{"compound": "Ge3 Si11", "space_group": "Cm", "system": "neutral missing silicon atom (site 2 of 11), Si-rich limit, 28-atom supercell", "method": "LDA", "remark": "doubtful: it includes the strain energy of another functional's geometry", "formation energy E_f [eV]": 3.6}
{"compound": "MgMnO2 (magnesium manganese oxide)", "space_group": "P2_1/m", "system": "neutral manganese-on-magnesium antisite (site 2 of 2), 32 atoms per supercell, pure elements as reference", "method": "PBEsol", "remark": "doubtful: two programs disagree under PBEsol", "formation energy E_f [eV]": 3.1}
{"compound": "SrIn2N2 (strontium indium nitride)", "space_group": "P6_3/mmc", "system": "neutral indium-on-strontium antisite, 40 atoms per supercell, pure elements as reference", "method": "HSE06", "remark": "doubtful: it includes the strain energy of another functional's geometry", "formation energy E_f [eV]": 3.4}
{"compound": "Bi1 Ca5 Si2", "space_group": "Fmmm", "system": "neutral missing calcium atom (9-fold site), 32 atoms per supercell, pure elements as reference", "method": "r2SCAN", "formation energy E_f [eV]": 1.7}